First-principles data

| compound | symmetry | system | method | remark | highest phonon wavenumber at q = 0 (without LO–TO splitting) [cm^-1] |
|---|---|---|---|---|---|
| chalcopyrite SnCdAs2 | - | uniaxial [110] strain of +3%, laterally clamped | PET-OMAD-S+D3(BJ) (machine-learned potential) | without LO-TO splitting | 224 |
| Ta2Sr4O9 | No. 176 | same cell size and shape as Ca4Ta2O9 | HSE06 | without LO-TO splitting | 909 |
| HfZr5Rh4Cu2 | I4mm | +1.5% biaxial strain in the (110) plane | PET-OMat-S (machine-learned potential) | without LO-TO splitting | 199 |
| CdBr3 | No. 5 | - | r2SCAN | doubtful: it relaxed to a cell whose proportions differ from the given one's by over 8%; without LO-TO splitting | 194 |
| Ca3Cd2Sb4 | C2/m | - | r2SCAN | without LO-TO splitting | 182 |
| LaScAs | P4/nmm | - | HSE06 | without LO-TO splitting | 265 |
| Pd8MoCr | No. 83 | same cell size and shape as CrMoNi8 | PBEsol | without LO-TO splitting | 402 |
| Cu2BeBrCl3 | No. 8 | biaxially strained by -2.4% in the (010) plane | PBEsol | without LO-TO splitting | 554 |